Calculated properties

| Crystal | Symmetry | System | Functional | Result |
|---|---|---|---|---|
| GeHfNb2 | - | thin film exposing the (001) face, approximately 8 Å thick, indexed in the ordered unit cell, with Ta on the outermost Nb sites | DFT (PBEsol) | mean distance to the nearest neighbour 2.700 Å; height between the outermost atoms 6.253 Å; distance from a replaced site to the nearest atom of the rest of the film 2.683 Å |
| (11-20)-oriented Au2GaScZn2 surface | No. 164 | 8.9 Å thick | r2SCAN meta-GGA | mean distance to the nearest neighbour 2.700 Å; distance between the film's outermost nuclei 6.936 Å; shortest distance between two atoms 2.570 Å |
| (001)-oriented AlCu5Ni6 surface | No. 71 | 16.0 Å thick | r2SCAN meta-GGA | mean distance to the nearest neighbour 2.450 Å; distance between the film's outermost nuclei 14.35 Å; shortest distance between two atoms 2.404 Å |
| (100)-oriented KNi2P2Sb2 surface | No. 71 | 6.3 Å thick | r2SCAN meta-GGA | mean distance to the nearest neighbour 2.397 Å; distance between the film's outermost nuclei 4.643 Å; shortest distance between two atoms 2.103 Å |
| (110)-oriented IrLa2Pd surface | No. 225 | 7.6 Å thick | r2SCAN meta-GGA | mean distance to the nearest neighbour 3.025 Å; distance between the film's outermost nuclei 5.146 Å; shortest distance between two atoms 2.879 Å |
| HfMgZn | - | thin film exposing the (100) face, approx. thickness 8 Å, In instead of the outermost Mg | DFT (PBEsol) | mean distance to the nearest neighbour 2.860 Å; height between the outermost atoms 7.041 Å; distance from a replaced site to the nearest atom of the rest of the film 2.888 Å |
| GaNi5Se2 | No. 139 | nanosheet, 2-layer | r2SCAN+rVV10 | mean distance to the nearest neighbour 2.354 Å; height between the outermost atoms 15.64 Å; mean spacing of the layers 9.152 Å |
| (010)-oriented FeNb8 surface | No. 69 | 9.7 Å thick | r2SCAN meta-GGA | mean distance to the nearest neighbour 2.600 Å; distance between the film's outermost nuclei 8.223 Å; shortest distance between two atoms 2.375 Å |
| (101)-oriented GeSY surface | No. 129 | 10.3 Å thick | r2SCAN meta-GGA | mean distance to the nearest neighbour 2.650 Å; distance between the film's outermost nuclei 9.764 Å; shortest distance between two atoms 2.483 Å |
| (001)-oriented Au2Mg8Pd surface | No. 71 | 12.5 Å thick | r2SCAN meta-GGA | mean distance to the nearest neighbour 2.761 Å; distance between the film's outermost nuclei 10.62 Å; shortest distance between two atoms 2.647 Å |
| RhPt3Pd3 | R-3 | (0001) surface, 9.0 Å film | r2SCAN meta-GGA | mean distance to the nearest neighbour 2.724 Å; distance between the film's outermost nuclei 6.851 Å; shortest distance between two atoms 2.715 Å |
| (110)-oriented BaCrF8Sr2 surface | No. 2 | 3.5 Å thick | HSE06 hybrid DFT | mean distance to the nearest neighbour 2.209 Å; distance between the film's outermost nuclei 2.733 Å; shortest distance between two atoms 1.970 Å |
| (010)-oriented AgBaTe3V surface | No. 11 | 8.5 Å thick | r2SCAN meta-GGA | mean distance to the nearest neighbour 2.791 Å; distance between the film's outermost nuclei 7.545 Å; shortest distance between two atoms 2.551 Å |
| (010)-oriented BaO3 surface | No. 41 | 3.6 Å thick | HSE06 hybrid DFT | mean distance to the nearest neighbour 1.730 Å; distance between the film's outermost nuclei 1.855 Å; shortest distance between two atoms 1.429 Å |
| (100)-oriented BiLa2N surface | No. 129 | 7.2 Å thick | r2SCAN meta-GGA | mean distance to the nearest neighbour 2.586 Å; distance between the film's outermost nuclei 4.881 Å; shortest distance between two atoms 2.154 Å |
| (100)-oriented AlAs2B2P surface | No. 44 | 5.3 Å thick | r2SCAN meta-GGA | mean distance to the nearest neighbour 2.048 Å; distance between the film's outermost nuclei 4.032 Å; shortest distance between two atoms 1.907 Å |
| (010)-oriented Mg2N3Ta surface | No. 12 | 9.2 Å thick | r2SCAN meta-GGA | mean distance to the nearest neighbour 2.042 Å; distance between the film's outermost nuclei 7.912 Å; shortest distance between two atoms 1.978 Å |
| (0001)-oriented OSn2Ti6 surface | No. 164 | 18.9 Å thick | r2SCAN meta-GGA | mean distance to the nearest neighbour 2.273 Å; distance between the film's outermost nuclei 17.23 Å; shortest distance between two atoms 2.071 Å |
| In8Sn3 | C2/m | (110) surface, 4.3 Å film | r2SCAN meta-GGA | mean distance to the nearest neighbour 3.034 Å; distance between the film's outermost nuclei 3.545 Å; shortest distance between two atoms 2.985 Å |
| (101)-oriented Co2N2Sr surface | No. 140 | 12.1 Å thick | r2SCAN meta-GGA | mean distance to the nearest neighbour 1.953 Å; distance between the film's outermost nuclei 10.51 Å; shortest distance between two atoms 1.671 Å |
| O4SrTe | - | thin film exposing the (100) face, approx. thickness 8 Å, S instead of the outermost O | DFT (PBEsol) | mean distance to the nearest neighbour 2.108 Å; height between the outermost atoms 8.960 Å; distance from a replaced site to the nearest atom of the rest of the film 2.401 Å |
| Ta2WGe6 | C222 | (001) surface, 20.1 Å film | r2SCAN meta-GGA | mean distance to the nearest neighbour 2.588 Å; distance between the film's outermost nuclei 18.31 Å; shortest distance between two atoms 2.517 Å |
| (0001)-oriented Ir2Mg6Rh surface | No. 164 | 8.4 Å thick | r2SCAN meta-GGA | mean distance to the nearest neighbour 2.638 Å; distance between the film's outermost nuclei 7.083 Å; shortest distance between two atoms 2.512 Å |
| MgPd5Al4 | P4/mmm | (110) surface, 6.4 Å film | r2SCAN meta-GGA | mean distance to the nearest neighbour 2.577 Å; distance between the film's outermost nuclei 4.494 Å; shortest distance between two atoms 2.457 Å |